[r2SCAN meta-GGA] Th5SiSe5 (space group C2/m): magnetization M = 0.00 μ_B/atom
[HSE06 hybrid DFT] larnite (Ca2SiO4): calculated lowest direct bandgap = 6.64 eV